DFT results

formula & symmetry & system & functional & remark & result \\
\hline
Li2CuP & P6_3/mmc & r2SCAN-relaxed structure & r²SCAN & - & specific Sharvin conductance, (0001) plane 0.0743 ×10¹⁵ S/m²; specific Sharvin conductance, (10-10) plane 0.185 ×10¹⁵ S/m²; specific Sharvin conductance, (11-20) plane 0.186 ×10¹⁵ S/m²; specific Sharvin conductance, (10-11) plane 0.174 ×10¹⁵ S/m² \\
SrNiGe & Pnma & r2SCAN structure, axes b < a < c & r2SCAN+SOC & - & specific Sharvin conductance, (001) plane 0.284 ×10¹⁵ S/m²; specific Sharvin conductance, (100) plane 0.194 ×10¹⁵ S/m²; specific Sharvin conductance, (010) plane 0.319 ×10¹⁵ S/m²; specific Sharvin conductance, (110) plane 0.301 ×10¹⁵ S/m²; specific Sharvin conductance, (101) plane 0.197 ×10¹⁵ S/m²; specific Sharvin conductance, (011) plane 0.342 ×10¹⁵ S/m² \\
Lu2Au2In & P4/mbm & r2SCAN structure & GGA-PBEsol & - & specific Sharvin conductance, (001) plane 0.640 ×10¹⁵ S/m²; specific Sharvin conductance, (100) plane 0.329 ×10¹⁵ S/m²; specific Sharvin conductance, (110) plane 0.315 ×10¹⁵ S/m²; specific Sharvin conductance, (101) plane 0.619 ×10¹⁵ S/m²; specific Sharvin conductance, (111) plane 0.599 ×10¹⁵ S/m² \\
ZrSi2 & Cmcm & - & r²SCAN & not checked against measurements & specific Sharvin conductance, (111) plane 0.341 ×10¹⁵ S/m²; mean ballistic G/A, averaged over all planes 0.311 ×10¹⁵ S/m² \\
Hf3Si2 & P4/mbm & r2SCAN-relaxed structure & GGA-PBEsol & - & specific Sharvin conductance, (001) plane 0.620 ×10¹⁵ S/m²; specific Sharvin conductance, (100) plane 0.502 ×10¹⁵ S/m²; specific Sharvin conductance, (110) plane 0.489 ×10¹⁵ S/m²; specific Sharvin conductance, (101) plane 0.599 ×10¹⁵ S/m²; specific Sharvin conductance, (111) plane 0.584 ×10¹⁵ S/m² \\
LuCd2 & P6/mmm & r2SCAN-relaxed structure & HSE & the lattice has imaginary phonons at 295 K in one or more functionals & specific Sharvin conductance, (0001) plane 0.816 ×10¹⁵ S/m²; specific Sharvin conductance, (10-10) plane 0.588 ×10¹⁵ S/m²; specific Sharvin conductance, (11-20) plane 0.606 ×10¹⁵ S/m²; specific Sharvin conductance, (10-11) plane 0.789 ×10¹⁵ S/m² \\
MgAlSi & Pnma & - & TASK & not checked against measurements & specific Sharvin conductance, (111) plane 0.532 ×10¹⁵ S/m²; mean ballistic G/A, averaged over all planes 0.476 ×10¹⁵ S/m² \\
SrAuCd & Pnma & r2SCAN structure, axes b < a < c & GGA-PBEsol & - & specific Sharvin conductance, (111) plane 0.449 ×10¹⁵ S/m² \\
SrHgSn & P6_3mc & r2SCAN-relaxed structure & r2SCAN+SOC & its Fermi surface is small, so slight doping could change this greatly & specific Sharvin conductance, (0001) plane 0.0356 ×10¹⁵ S/m²; specific Sharvin conductance, (10-10) plane 0.0506 ×10¹⁵ S/m²; specific Sharvin conductance, (11-20) plane 0.0505 ×10¹⁵ S/m²; specific Sharvin conductance, (10-11) plane 0.0476 ×10¹⁵ S/m² \\
TiNiSi-type LaPtSn & Pnma & r2SCAN structure, axes b < a < c & GGA-PBEsol & - & specific Sharvin conductance, (111) plane 0.425 ×10¹⁵ S/m² \\
NaCu4Sb2 & R-3m & r2SCAN-relaxed structure & r²SCAN & - & specific Sharvin conductance, (0001) plane 0.0458 ×10¹⁵ S/m²; specific Sharvin conductance, (10-10) plane 0.466 ×10¹⁵ S/m²; specific Sharvin conductance, (11-20) plane 0.443 ×10¹⁵ S/m²; specific Sharvin conductance, (10-11) plane 0.461 ×10¹⁵ S/m² \\
Lu7Te & Cmcm & r2SCAN structure, axes a < b < c & r²SCAN & a lower, magnetic state may exist & specific Sharvin conductance, (111) plane 0.415 ×10¹⁵ S/m² \\
Heusler LuCu2In & Fm-3m & - & HSE & not checked against measurements & specific Sharvin conductance, (001) plane 0.472 ×10¹⁵ S/m²; specific Sharvin conductance, (110) plane 0.481 ×10¹⁵ S/m²; specific Sharvin conductance, (111) plane 0.513 ×10¹⁵ S/m²; mean ballistic G/A, averaged over all planes 0.490 ×10¹⁵ S/m² \\
MnP-type rhodium germanide & - & r²SCAN meta-GGA geometry, axes labelled c, a, b from longest to shortest & GGA-PBEsol & - & specific Sharvin conductance, (001) plane 0.439 ×10¹⁵ S/m²; specific Sharvin conductance, (100) plane 0.306 ×10¹⁵ S/m²; specific Sharvin conductance, (010) plane 0.769 ×10¹⁵ S/m²; specific Sharvin conductance, (110) plane 0.685 ×10¹⁵ S/m²; specific Sharvin conductance, (101) plane 0.357 ×10¹⁵ S/m²; specific Sharvin conductance, (011) plane 0.709 ×10¹⁵ S/m² \\
rocksalt niobium monocarbide & Fm-3m & - & GGA-PBEsol & not checked against measurements & specific Sharvin conductance, (001) plane 0.936 ×10¹⁵ S/m²; specific Sharvin conductance, (110) plane 1.07 ×10¹⁵ S/m²; specific Sharvin conductance, (111) plane 1.12 ×10¹⁵ S/m²; mean ballistic G/A, averaged over all planes 1.06 ×10¹⁵ S/m² \\
TaRuSi & Ima2 & r2SCAN-relaxed structure, c < a < b & r²SCAN & - & specific Sharvin conductance, (001) plane 0.168 ×10¹⁵ S/m²; specific Sharvin conductance, (100) plane 0.452 ×10¹⁵ S/m²; specific Sharvin conductance, (010) plane 0.188 ×10¹⁵ S/m²; specific Sharvin conductance, (110) plane 0.397 ×10¹⁵ S/m²; specific Sharvin conductance, (101) plane 0.327 ×10¹⁵ S/m²; specific Sharvin conductance, (011) plane 0.182 ×10¹⁵ S/m² \\
Li2AuIn & F-43m & - & RPBE & not checked against measurements & specific Sharvin conductance, (001) plane 0.730 ×10¹⁵ S/m²; specific Sharvin conductance, (110) plane 0.711 ×10¹⁵ S/m²; specific Sharvin conductance, (111) plane 0.728 ×10¹⁵ S/m²; mean ballistic G/A, averaged over all planes 0.722 ×10¹⁵ S/m² \\
C15 YIr2 & Fd-3m & r2SCAN structure & HSE & - & specific Sharvin conductance, (001) plane 0.314 ×10¹⁵ S/m²; specific Sharvin conductance, (110) plane 0.299 ×10¹⁵ S/m²; specific Sharvin conductance, (111) plane 0.300 ×10¹⁵ S/m² \\
Re3Ge7 & Cmcm & r2SCAN-optimized geometry with lattice parameters a < b < c & GGA-PBEsol & - & specific Sharvin conductance, (111) plane 0.152 ×10¹⁵ S/m² \\